Simulation summary

- gaseous LaH(NMe2)2⁻, doublet, anion of: bis(dimethylamido)hydridolanthanum: ωB97X-D3(BJ) La partial atomic charge (Hirshfeld) 0.12 e, Hirshfeld charge q of the H atom bonded only to the central La -0.32 e, net Hirshfeld charge of each dimethylamido group -0.40 e, integrated spin density on the La atom (Hirshfeld partitioning) 0.92, Hirshfeld spin population on the terminal H atom bonded to the central La 0.01, Hirshfeld spin population on each NMe2 ligand 0.03
- gaseous LaPhCl2⁻, doublet, rearranged, anion of: dichloro(phenyl)lanthanum: ωB97X-D3(BJ) La partial atomic charge (Hirshfeld) 0.29 e, Hirshfeld charge on each Cl atom -0.42 e, integrated spin density on the La atom (Hirshfeld partitioning) 0.94, Hirshfeld spin population per Cl atom 0.01